First-principles data

crystal	symmetry	system	method	remark	result
wurtzite Al₀.₆₇Sc₀.₃₃N with silicon substituted on 12.5% of cation sites and a compensating cation-vacancy concentration of 4.17% of cation sites	-	stress-free, one Al₂₄Sc₁₆Si₆N₄₈ SQS, most favourable unconstrained ferroelectric reversal path identified in a cell of 48 f.u.	DFT-LDA	not checked against measurements	activation barrier for ferroelectric switching 34.6 meV per formula unit
MgO	Fm-3m	Nb on Mg's site, charge +3, no free-carrier scattering, 1e20 defects/cm³, 300 K, relaxation-time approximation	r²SCAN + T-matrix and Boltzmann transport	this method missed its lab check on dopants that give free carriers; the defect's scattering is probably a little low	phonon frequency at 50% cumulative lattice thermal conductivity 5.6 THz; cutoff phonon mean free path for 50% accumulation of κ_lat 28 nm
Te impurity at the Σ5 (210)[001] symmetric tilt grain boundary in face-centered cubic Cu	-	area per solute atom of 0.86 nm²	RPBE	the same calculation in r2SCAN missed its lab check	solute binding energy at the most stable site relative to a substitutional site in bulk Cu, negative if bound -0.87 eV
gaseous PdH⁻	-	singlet, anion of: palladium monohydride	ωB97X-D3(BJ)	-	zero-point energy correction 0.113 eV; harmonic vibrational frequency 1830 1/cm
gaseous Mo(EtCp)2	-	name: bis(ethylcyclopentadienyl)molybdenum	binary-encounter-Bethe (BEB) theory on Hartree-Fock orbitals with an ωB97M-V threshold	not checked against measurements; Hartree-Fock's electronic state may differ from DFT's	electron-impact ionisation rate coefficient for Maxwellian electrons at kT = 2 eV 2.4e-15 m³/s; electron-impact ionisation rate coefficient for Maxwellian electrons at kT = 3 eV 1.3e-14 m³/s; electron-impact ionisation rate coefficient for Maxwellian electrons at kT = 5 eV 6.2e-14 m³/s; electron-impact ionisation rate coefficient for Maxwellian electrons at kT = 10 eV 2.8e-13 m³/s
non-crystalline Nb₂O₅	-	one Ne atom, one amorphous cell, at its Nb5O5 ring bottleneck, nearest atom 2.13 Å from the center in the gas-free matrix, minimum penetrant–matrix distance Ne–O 2.33 Å	PBE0-D3(BJ) on r²SCAN+rVV10 geometries	not checked against measurements; a learned potential made the glass	permeation barrier (highest point on the lowest-barrier path through the glass, relative to the free gas) 0.83 eV; percolation barrier for diffusion through the glass, measured from the deepest site 0.85 eV
Li4Ba3Sb4	Immm	r2SCAN structure, axes a < b < c	PBEsol + Boltzmann transport with a constant relaxation time	the same calculation in r2SCAN missed its lab check on Hall coefficients for a constant mean free path; without dispersion, so weakly bound layers or chains may lie too far apart; it has a gap, or nearly one, in some functional, so may be no metal; a component's sign depends on the scattering that is assumed; so anisotropic that a polycrystal's value can lie far from the mean	ordinary Hall coefficient R0 at 295 K in a weak field parallel to a (negative for electron-like carriers) 49.2 ×10⁻¹⁰ m³/C; ordinary RH (B ∥ b, B → 0, 295 K) 221 ×10⁻¹⁰ m³/C; initial slope dρ_H/dB of the ordinary Hall resistivity at 295 K for B ∥ c (negative if electron-like) 30.1 ×10⁻¹⁰ m³/C; 295 K ordinary Hall coeff. (low field, avg. over directions, − for electrons, + for holes) 100 ×10⁻¹⁰ m³/C
palladium at the (101̄2)[12̄10] symmetric tilt grain boundary in hcp ruthenium	-	area per solute atom of 0.69 nm²	r2SCAN meta-GGA	not checked against measurements	free-surface segregation energy, ΔE_seg^FS, relative to substitutional solute in bulk Ru, with the solute where cleavage leaves it (negative = segregation favored) -0.53 eV
gas-phase dissociation Hf(EtCp)(NMe2) → Hf(NMe2) + EtCp	-	-	PBE0-D3(BJ)//ωB97X-D3(BJ)	not checked against measurements	bond cleavage energy at 0 K 4.12 eV
InGaZnO₄ (amorphous, quench rate = 3 K/ps)	-	Zn atom (with a share of the trapped electrons; neighbours O at 2.01, 2.01 and 2.01 Å; nearest metal In at 2.57 Å; 4.3 Å from the defect) at interstitial H (charge -1; as a hydroxyl; nearest metals Ga at 2.4 Å, In at 2.4 Å, Zn at 2.4 Å, In at 2.7 Å and Ga at 3.4 Å)	LAK on r²SCAN geometries	such values missed their lab check; a learned potential made the glass; metals trap two of the electrons, and in HSE06 such forms are almost never as stable as charge +1; includes a lasting rearrangement of the glass	C_Q(⁶⁷Zn) 8.5 MHz; quadrupolar asymmetry parameter ηQ 0.16
gas-phase dissociation NbCl5(AsH3)⁺ (in loosely held pieces) → NbCl4(AsH3)⁺ + Cl	-	-	ωB97M-V//ωB97X-D3(BJ)	not checked against measurements; DFT may falsely share the charge between the ion's pieces	0 K dissociation energy 1.21 eV
HfO2	Pca21	Ti on Hf's site, in its lowest form at each charge	r2SCAN meta-GGA	the supercell may bias an open shell's anisotropy; not checked against measurements	lowest diagonal component of the elastic dipole tensor in its principal axes, for charge state -1 and a Fermi level at the valence band edge (positive if it swells the crystal) -3.1 eV; median eigenvalue of Pij for q = -1 and EF = Ev (positive = lattice expansion) -1.9 eV; largest eigenvalue of the defect force-dipole tensor at charge -1, with the Fermi level at the valence band edge (positive when the defect expands the lattice) 0.3 eV
amorphous Ta₂O₅ with 4.7 OH/nm²	-	MoO2Cl2 adsorbed on a full inhibitor layer of acetic acid (bound by AcOH + OH* → C2H3O2* + H2O; 3.9 per nm²), less one molecule per cell,, A = 1.27 nm² per cell	optB88-vdW//r²SCAN+rVV10	not checked against measurements; one patch of a glass that a learned potential made; the slab has a lower form	adsorption energy of the intact molecule, negative when bound -1.76 eV
amorphous 3:1:1 indium-gallium-zinc oxide	-	Ga atom (bonded to 4 O; 3.53 Å from the defect) at interstitial H (charge +1; as a hydroxyl; nearest metals Zn at 2.5 Å, In at 2.7 Å, Zn at 2.7 Å, In at 2.8 Å and Zn at 2.8 Å)	HSE06 on r²SCAN geometries	such values missed their lab check; a learned potential made the glass	quadrupole interaction constant C_Q of the ⁷¹Ga nucleus 17.2 MHz
α-quartz SiO2	P3221	Ga on Si's site, charge -1	r2SCAN meta-GGA	such values missed their lab check; the frozen core may make Si's shifts 10 to 20% too large	mean initial-state Si 2p binding energy shift of 4 atoms at 3.1 Å from the defect centre, relative to the pristine crystal -1.31 eV
a Si dangling bond (backed by three N) with B in place of the Si near the interface of SiO2 on Si3N4	-	6.8 Å into the amorphous Si3N4 from interface 1	HISS	one site in one model; not checked against measurements	passivation reaction energy (negative if exothermic) exchanging atoms with α-rhombohedral B and Si (Fermi level at mid-gap of amorphous Si3N4) -0.58 eV
N-doped amorphous In-Ga-O (one N_O, In:Ga = 1:2)	-	at an O site originally bonded to Ga at 1.79 Å, Ga at 1.83 Å, Fermi level at the conduction band minimum, against ½N2 and ½O2	HSE06 (relaxed in HSE06)	a learned potential made the glass; not checked against measurements, and a related check on crystals missed; one site in one model	defect formation energy, q = +1 5.43 eV; defect formation energy, q = 0 4.60 eV; defect formation energy, q = -1 3.56 eV
4H-SiC	-	point defect Ta_Si, 4H phase, silicon k position, net charge +1 on the defect	r2SCAN meta-GGA	-	on-site force constant of Ta along the softest direction 29.8 eV/Å²; on-site force constant of Ta along the intermediate principal axis 35.6 eV/Å²; on-site force constant of Ta along the stiffest direction 35.6 eV/Å²
amorphous Al₂O₃ with 7.2 OH/nm²	-	band of the bend of OH bonded to two Al (the 4th highest in wavenumber of 6 such; one mode per cell), in-plane cell area of 1.1 nm²	rev-vdW-DF2	such values missed their lab check in r2SCAN+rVV10; one small patch, and a learned potential made the glass	harmonic frequency 941 1/cm
interstitial Na in a-C:H (36 at.% H)	-	0 charge state, average over supercells	r2SCAN meta-GGA	the glass is a bond-switching model; charge or spin leaves the guest in some cells	q_Bader(Na) at the starting point of migration 0.88 e; total spin moment at the initial state (IS) of the hop 1 μB; nearest-neighbor distance of Na in the initial state of migration 2.35 Å; strain energy of the amorphous host at the initial state of the hop 0.62 eV
zinc-blende GeSi	F-43m	Ta on Si's site	HSE06 hybrid DFT	-	zero-phonon line for electron capture in charge state +1 0.68 eV; lattice relaxation energy for electron capture by the +1 charge state 0.09 eV; ⟨ħω⟩ (e⁻ capture, initial q = +1) 25 meV; Huang–Rhys factor S (lower bound, electron capture, q = +1) 3.7; classical barrier for nonradiative electron capture in the +1 charge state 0.92 eV; peak photon energy emitted if electron capture by the +1 charge state is radiative 0.58 eV
amorphous 2:1:1 indium-gallium-zinc oxide	-	O atom (bonded to 2 In and 1 Ga; 2.64 Å from the defect) at an O vacancy (charge 0; the missing O was bonded to 3 In and 1 Zn; nearest metals In at 1.8 Å, In at 2.0 Å, Zn at 2.1 Å, In at 2.6 Å and Ga at 3.3 Å)	r2SCAN meta-GGA	such values missed their lab check; a learned potential made the glass	¹⁷O C_Q 6.57 MHz; quadrupolar asymmetry parameter ηQ 0.65
the gas-phase dissociation C4F10⁺ → n-C3F7⁺ + CF3	-	parent molecule: decafluorobutane	ωB97M-V//ωB97X-D3(BJ)	not checked against measurements	0 K dissociation energy 0.95 eV
gaseous SiCl2(py)⁺	-	doublet, cation of: dichloro(pyridine)silicon	ωB97X-D3(BJ)	-	center–ligand internuclear distance R(Si–Cl) 2.010 Å; silicon–nitrogen distance 1.860 Å; angle subtended at Si by two Cl atoms 113 degrees; angle subtended at Si by Cl and N 106 degrees
gas-phase dissociative ionization e⁻ + guan → (CH3)2CHNC(N(CH3)2)NC(CH3)2⁺ + H + 2 e⁻	-	parent molecule: the neutral radical of the N,N'-diisopropyl-2-dimethylamidoguanidinato ligand	ωB97M-V//ωB97X-D3(BJ)	not checked against measurements	thermochemical threshold at 0 K 8.31 eV
N(ads) on the Mo (111) facet	-	1.9 N atoms per nm², energetically preferred site	rev-vdW-DF2	-	lowest of the three vibrational frequencies of N (host atoms fixed) 344 1/cm; vibrational wavenumber of N in the frozen host (intermediate mode of three) 445 1/cm; N vib. freq. (fixed host, max. of 3 modes) 487 1/cm
amorphous In-Ga-Zn oxide (In:Ga:Zn = 1:2:1)	-	O atom (bonded to 2 Ga and 1 Zn; 3.08 Å from the defect) at interstitial H (charge -1; as H on metal; nearest metals Ga at 1.6 Å, Ga at 2.4 Å, Ga at 2.7 Å, Ga at 2.8 Å and Zn at 3.4 Å)	r2SCAN meta-GGA	not checked against measurements; a learned potential made the glass; usually not the lowest form at this charge; without the cell's charged background, about 0.2 eV higher per unit of positive charge; with the core hole its sign may differ	initial-state O 1s core-level binding energy shift relative to the O average in the defect-free film 0.10 eV; O 1s BE shift (initial state only, same atom, defective minus pristine) -0.03 eV
amorphous 4:2:3 indium-gallium-zinc oxide	-	O atom (bonded to 2 In and 1 Ga; 2.88 Å from the defect) at an O vacancy holding one H (charge -1; as H on metal; the missing O was bonded to 3 In; nearest metals In at 1.4 Å, In at 2.1 Å, In at 2.3 Å, Zn at 2.9 Å and Zn at 3.3 Å)	r2SCAN meta-GGA	not checked against measurements; a learned potential made the glass; it may ionize in a larger cell; metals trap two of the electrons, and in HSE06 such forms are almost never as stable as charge +1; without the cell's charged background, about 0.2 eV higher per unit of positive charge; with the core hole its sign may differ	initial-state O 1s core-level binding energy shift relative to the O average in the defect-free film -0.15 eV; O 1s BE shift (initial state only, same atom, defective minus pristine) -0.27 eV
F-loss channel forming AsO⁻ in DEA to gaseous AsOF	-	-	ωB97M-V//ωB97X-D3(BJ)	not checked against measurements	thermochemical threshold at 0 K 3.56 eV
the reaction Al(EtCp)(CH3)2* → Al(CH3)2* + (EtCp)* on Al-terminated RuAl(100)	-	-	r²SCAN+rVV10//rev-vdW-DF2	this method puts whole depositions too far uphill	reaction energy relative to isolated adsorbed species, without coadsorbate interactions 0.16 eV
the gas-phase protolysis AlH(CH3)2 + HCl → AlH(CH3)Cl + CH4	-	-	transition-state theory with Eckart tunneling on CCSD(T)//ωB97X-D3(BJ)	the same calculation in ωB97M-V missed its lab check on rates	base-10 logarithm of the limiting high-pressure rate constant k∞ in cm³ molecule⁻¹ s⁻¹ at 100 °C -14.1; base-10 logarithm of the limiting high-pressure rate constant k∞ in cm³ molecule⁻¹ s⁻¹ at 200 °C -13.9; base-10 logarithm of the limiting high-pressure rate constant k∞ in cm³ molecule⁻¹ s⁻¹ at 300 °C -13.6; base-10 logarithm of the limiting high-pressure rate constant k∞ in cm³ molecule⁻¹ s⁻¹ at 400 °C -13.5
wurtzite CdS	-	point defect B_Cd	DD-RSH-CAM	this method missed its lab check	maximum stable charge state, q_max 1 e; q_min (lowest stable charge state) 0.00 e